Calculated properties

We ran r2SCAN+rVV10 on oxygen substituting for nitrogen in Sr3MgN [Pm-3m] (site fraction 1/8) and found that its density of states within about 0.4 eV of the Fermi level is 0.738 states/eV per atom.

We ran vdW-DF2 on the neutral palladium vacancy in Ba2PdSn3 [Fmmm] (supercell size: 24 atoms, reference: pure elements) (remark: doubtful: it includes the strain energy of another functional's geometry) and found that its defect formation energy is 1.00 eV.

We ran HSE06 hybrid DFT on a neutral C vacancy (next to 6 Hf) in Hf3MoC2Si2 [P3m1] (32-atom cell) and found that its density of states within about 0.4 eV of the Fermi level is 0.285 states/eV per atom.

We ran DFT (PBEsol) on platinum substituting for gold in Ba2AuSn3 [Fmmm] (site fraction 1/4) and found that its substitution energy is -0.17 eV.